| formula | system | functional | remark | hafnium 4f7/2 core-electron binding energy shift (ΔCEBE) from the same level in the substrate [eV] |
|---|---|---|---|---|
| a-HfO<sub>2</sub> functionalized with OH at 6.7 groups/nm² | surface Hf atom (bonded to 6 O, and to O of the adsorbate; 3.2 Å below the adsorbate-free surface's top heavy atom) beside reacted HCOOH (split into CHO2 (on Hf) and H (on O)), surface concentration Γ = 0.84 nm⁻² | PBEsol ΔSCF on r2SCAN+rVV10 geometries | its lab check passed, but had no case like this; one small patch, and a learned potential made the glass; other products may be lower; less sure for a transition metal in a compound | 0.19 |